Simulation summary

Formula	Symmetry	Case	Method	Remark	Result	experiment
Sn$_{3}$ZnO$_{4}$	Pmm2, No. 25	2D slab, 2 layers	r²SCAN+D3(BJ)	doubtful	CBM depth below vacuum 2.70 eV	-
Sr$_{4}$H$_{3}$F$_{5}$	P-43m, No. 215	-	r²SCAN	-	E$_{form}$ -2.90 eV per atom	-
SrCu$_{2}$O$_{3}$ (100)	Cmmm, No. 65	9.8 Å film	GGA-PBEsol	-	WF 4.31 eV	-
L12 Pt$_{3}$Zn	-	-	PW91	-	near-Fermi-level density of states (DOS, window half-width ≈ 0.2 eV) 0.901 states/eV per atom	-
ordered W$_{0.25}$Mo$_{0.75}$S$_{0.75}$Se$_{1.25}$	P3m1, No. 156	neutral S antisite on the Se site (site 5 of 5), 36-atom cell	HSE06@PBE	-	calculated largest energy gap near the Fermi level 0.913 eV; calculated ε(lowest unoccupied) − ε(highest occupied) 0.913 eV	-
Ni6AuCu2Sn3	P-3m1	-	GGA-PBEsol	-	near-Fermi-level density of states (DOS, window half-width ≈ 0.4 eV) 0.538 states/eV per atom	-
SrHg (110)	Pm-3m, No. 221	8.5 Å film	PET-OMAD-S (machine-learned potential)	-	surface energy per unit area 0.45 J/m²	-
Sc$_{4}$AlGaN$_{6}$	Cmmm, No. 65	-	GGA-PBEsol	-	maximum zone-centre phonon frequency ω$_{max}$ of the modelled cell 679.3 cm-1; energy of mixing ΔE$_{mix}$ (reference states: Sc$_{2}$GaN$_{3}$ and Sc$_{2}$AlN$_{3}$, both in space group I4/mmm) 1.702 meV per atom	-
Se	Pbam	(110) surface, 14.5 Å film	GGA-PBEsol	doubtful	near-Fermi-level density of states (DOS, window half-width ≈ 0.2 eV) 0.445 states/eV per atom	-
CsCl-type CoTi (110)	-	12.7 Å film	GGA-PBE	-	average nearest-neighbor distance 2.517 angstrom; height difference between the highest and lowest nuclei in the film 10.65 angstrom; shortest interatomic distance 2.380 angstrom	-
ordered PbHf$_{0.5}$Ti$_{0.5}$O$_{3}$	Cm, No. 8	-	GGA-PBE	-	length of lattice vector a 8.041 angstrom; cell parameter along the b axis 8.041 angstrom; cell length c 4.297 angstrom	-
cubic ReO3	Pm-3m	-	DFT-LDA	doubtful	near-Fermi-level density of states (DOS, window half-width ≈ 0.4 eV) 0.248 states/eV per atom	-
RuCo$_{6}$ (001)	C2/m, No. 12	11.0 Å film	GGA-PBEsol	-	net spin moment 1.27 Bohr magnetons per atom	-
Co$_{2}$NiSi$_{6}$ (11-20)	P-3m1, No. 164	5.6 Å film	GGA-PBEsol	-	surface energy per unit area 1.91 J/m²	-
ordered Zr$_{0.5}$Ti$_{0.5}$Si	Pmn2$_{1}$, No. 31	neutral Si monovacancy (next to 2 Si, 3 Ti and 4 Zr), 32-atom cell, from the pure elements	GGA-PBE	doubtful: it includes the strain energy of another functional's geometry	defect formation enthalpy ΔH$_{f}$ 2.64 eV	-
BaCl$_{2}$	-	slab cut parallel to the (001) plane, about 9 Å thick	optB88-vdW	-	ionization potential (IP) 7.10 eV	-
SnBiSbTe4	R3m	-	DFT-LDA	-	calculated electronic band gap 0.19 eV	-
BaRuNiAs$_{2}$	I-4m2, No. 119	neutral Ru monovacancy, 25-atom cell, from the pure elements	GGA-PBEsol	-	defect formation enthalpy ΔH$_{f}$ 0.54 eV	-
TaSi$_{2}$	P3$_{2}$12, No. 153	neutral Ta monovacancy, 27-atom cell, Ta-rich	r²SCAN	-	defect formation enthalpy ΔH$_{f}$ 3.70 eV	-
LiH	Fm-3m	Pb substituting for Li, 1 in 27	PBEsol+D3(BJ)	doubtful	M$_{tot}$ per cell 0.101 μB; largest local spin magnetic moment μ$_{spin}$ 0.032 μB	-
MgGeO$_{3}$ (100)	C2/m, No. 12	16.0 Å film	GGA-PBEsol	-	CBM depth below vacuum 4.52 eV	-
Heusler TiFe$_{2}$Sn (110)	-	8.4 Å film	GGA-PBE	doubtful	near-Fermi-level density of states (DOS, window half-width ≈ 0.2 eV) 1.103 states/eV per atom	-
Ga$_{4}$AlZn$_{3}$	Imm2, No. 44	-	PET-MAD-S 1.6 (machine-learned potential)	-	E$_{form}$ 0.05 eV per atom	-
ScGa (110)	Pm-3m, No. 221	4.7 Å film	DFT-LDA	-	calculated electronic band gap 0.00 eV	-
AlSb (110)	F-43m, No. 216	4.4 Å film	r²SCAN+rVV10	-	CBM depth below vacuum 3.75 eV	electron affinity 3.65 eV (single crystal, (110) face, photoelectric threshold minus gap)
HfSn3O8	Pmmm	neutral O vacancy (site 2 of 4), 24-atom cell, from the pure elements	GGA-PBE	doubtful: it includes the strain energy of another functional's geometry	defect formation enthalpy ΔH$_{f}$ 3.64 eV	-
ordered Hf$_{0.25}$Zr$_{0.5}$Ti$_{0.25}$O$_{2}$	I-42m, No. 121	neutral Zr monovacancy, 24-atom cell	r²SCAN	-	M$_{tot}$ per cell 2 μB; largest local spin magnetic moment μ$_{spin}$ 0.672 μB	-
chalcopyrite CuGaSe$_{2}$ (110)	-	6.0 Å film	r²SCAN+D3(BJ)	-	calculated direct gap E$_{g}$,dir 1.134 eV	bulk CuGaSe2 (chalcopyrite, I-42d): band gap 1.68 eV (300 K)
ordered ZrSnS$_{2}$Te$_{1.5}$Se$_{0.5}$	-	2D slab	GGA-PBE	-	WF 5.46 eV	-
zinc-blende SiGe	F-43m	-	DFT-LDA	-	G$_{H}$ 62.12 GPa; Hill-averaged Young's modulus 150.1 GPa; elastic constant C$_{11}$ 148.3 GPa; elastic constant C$_{12}$ 54.64 GPa; elastic constant C$_{44}$ 75.07 GPa; Poisson's ratio ν$_{H}$ in the Hill approximation 0.208	-
BiSbSeTe$_{2}$	R3m, No. 160	-	r²SCAN+D3(BJ)	-	directionally averaged hole effective mass (harmonic mean) 0.142 m₀	-
TiIrSi$_{2}$	-	slab cut parallel to the (100) plane, about 8 Å thick (on the ordered crystal's own axes), with Co for the outermost Ir	GGA-PBE	-	near-Fermi-level density of states (DOS, window half-width ≈ 0.2 eV) 0.655 states/eV per atom	-